DFT results

Crystal & Symmetry & Method & Bulk modulus [GPa] \\
\hline
BeAg₂I₃Br & #8 & PBEsol & 18 \\
ScInAl₂N₄ & #10 & PBEsol & 224 \\
BaSrW₂O₈ & #82 & PBEsol & 66 \\
Cu3Au-type PtCu₃ & - & PET-OMAD-S (machine-learned potential) & 185 \\
In₅Sb₃Se₃ & #25 & PET-MAD-S 1.6 (machine-learned potential) & 26 \\
LaCu₄In & #65 & HSE06 & 84 \\
Rb2Li2MgZnSe4 & C222 & PBEsol & 26 \\
KGeP & #156 & PBEsol & 38 \\
NiPd3In4 & Im-3m & r2SCAN & 134 \\
CoCuSn2 & P-3m1 & PBEsol & 115 \\
TaNb₂ & #65 & PET-OMat-S (machine-learned potential) & 174 \\
RbCdLaF₆ & #149 & SevenNet-0 (machine-learned potential) & 20 \\